{"compound": "amorphous InGaZnO4", "system": "Zn atom (bonded to 4 O at 1.92 to 2.01 Å), defect-free, quenched sample 3", "method": "r2SCAN with semicore states", "remark": "such values missed their lab check; a learned potential made the glass", "C_Q(⁶⁷Zn) [MHz]": 29.7}